DFT results

When Sn (tin) (Fm-3m, #225) is calculated with GFN1-xTB (tight binding), the energy relative to the β-tin structure is -578.2 meV/atom.